First-principles data

Q: What does r2SCAN ΔSCF on HSE06 geometries give for a Si atom (bonded to 1 H at 1.43 Å and 3 O at 1.60 to 1.64 Å; bonded to the added H; 3.0 Å into the amorphous SiO2 from the interface) at interstitial H (charge -1; 2.5 Å into the amorphous SiO2 from the interface) in a stack of amorphous SiO2 capped with amorphous Hf0.5Zr0.5O2 (remark: atoms' shifts narrowly missed their lab check; one small model of the interface; the frozen core made Si's shifts 12% too large in test molecules; not converged with the cell's size)?
A: The Si 2p binding energy shift with respect to the same atom without the defect is -0.98 eV.

Q: What does DD-r2SCAN give for a selenium substitutional on oxygen in bixbyite In2O3 in Ia-3, #206 (spin state with total moment 0 μB for defect charge +4 and 1 μB for defect charge +3) (remark: it has rearranged away from the named sites; one charge is never the lowest (negative U); the host also self-traps holes; such values missed their lab check)?
A: The vertical emission energy for radiative hole capture at charge state +3 is 0.23 eV.

Task: estimate the rev-vdW-DF2 result for the reaction CH3C(O)CHC(CH2)O* → CH3C(O)CHCCH2* + O* on Si-terminated IrSi(011) (axes b < a < c) precovered with 2.5 OH per nm² (periodic surface cell of 1.57 square nanometres).
Answer: transition-state C–O bond length for the bond being broken 2.37 Å, magnitude of the imaginary frequency at the transition state in the rigid-slab approximation 200 1/cm, q_Bader(ads) at the TS -2.45 e and ΔE_ZPE‡ for the forward reaction -0.09 eV

Task: estimate the r2SCAN result for interstitial Ti next to a vacancy of Ni in NiSi2 in Fm-3m (in a hole beside the vacant site) (remark: the real crystal may never be dilute in its defects).
Answer: ΔV_rel, 192-site supercell 8.9 Å3, d_min(defect–Si) 2.44 Å, offset of the Ti atom from the centre of the vacant lattice site 2.63 Å and Bader charge of the Ti defect atom 1.09 e

Task: estimate the DD-PBE0 on HSE06 geometries result for the complex formed by a nitrogen substitutional on phosphorus and an oxygen substitutional on phosphorus in ZB InP (charge 0, spin 1/2, about Cs symmetry, nucleus: P with 4 In at 2.56 Å, 6.55 Å from the atom with the most spin, mean of 2 alike) (remark: the isotropic part lacks core polarization).
Answer: ³¹P isotropic hyperfine interaction a_iso 36.2 MHz and ³¹P dipolar HFC A_dip (A∥ = A_iso + 2A_dip) 3.80 MHz

Task: estimate the ωB97M-V/SMD//B3LYP-D4 with no outer waters result for the aqueous equilibrium [Ag(C3H4N2)(OH)] + C3H3N2⁻ ⇌ [Ag(C3H3N2)2]⁻ + H2O (ligand, in any protonation state: imidazole) (remark: this method missed its lab check; the method's mean absolute error on like measurements is 9.3 log units).
Answer: log K for binding at 25 °C 8.5 and standard Gibbs free energy change for the reaction at 25 °C -48.6 kJ/mol

Q: What does r2SCAN give for GB diffusion of Zn in the Σ5 (310)[001] symmetric tilt GB of fcc Rh (remark: this method missed its lab check)?
A: The Q ∥ [001] (incl. any defect formation) is 2.11 eV.

Q: What does optB88-vdW//rev-vdW-DF2 give for the reaction Ru(EtCp)(dmpd)* + O* → Ru(EtCp)* + CH3C(CH2)CHC(CH3)CH2O* on Ru(0001) precovered with 5.0 O per nm² (1.59 nm² cell, dmpd: 2,4-dimethylpentadienyl) (remark: the same calculation in rev-vdW-DF2 missed its lab check on clean surfaces' barriers; the path may rise further; only an estimate, as no saddle converged)?
A: The energy barrier measured from the isolated adsorbed reactants is 2.69 eV.

Q: What does rev-vdW-DF2 give for HCl on Ni-terminated δ-Ni2Si(100) (b < a < c setting) with 5.7 Cl nm⁻² preadsorbed (periodic surface cell of 1.05 square nanometres) (remark: an adsorbed state may be short-lived)?
A: The shortest Cl–Ni bond length between adsorbate and surface is 2.28 Å and the intra-adsorbate Cl–H bond length is 1.36 Å.

Task: estimate the HSE06 result for one H sitting in an O vacancy of amorphous In-Mg oxide having In:Mg = 5:1 (averaged across sites, EF at the CBM, relative to half the O2 and half the H2 energies) (remark: a learned potential made the glass; not checked against measurements).
Answer: E^f (q = +1) 2.69 eV

Q: What does G0W0@ωB97X-D3(BJ)//ωB97X-D3(BJ) give for gaseous MoO2Cl2(thf) (name: dichlorodioxo(tetrahydrofuran)molybdenum) (remark: not checked against measurements)?
A: The ionization energy of occupied level 7, counted from the highest, degenerate levels grouped is 12.6 eV, the ionization energy of occupied level 8, counted from the highest, degenerate levels grouped is 12.7 eV, the ionization energy of occupied level 9, counted from the highest, degenerate levels grouped is 13.2 eV, the ionization energy of occupied level 10, counted from the highest, degenerate levels grouped is 13.8 eV, the ionization energy of occupied level 11, counted from the highest, degenerate levels grouped is 14.1 eV and the ionization energy of occupied level 12, counted from the highest, degenerate levels grouped is 14.4 eV.

Task: estimate the HSE06 result for interstitial H in amorphous In-Ga-Sn-Zn oxide (In:Ga:Sn:Zn = 2:1:1:2) (mean over samples, Fermi level at the conduction band minimum, against ½H2) (remark: a learned potential made the glass; not checked against measurements).
Answer: formation energy at the most stable site in charge state +1 -1.24 eV and formation energy at the most stable site in charge state -1 (hydride only at charge -1) 0.99 eV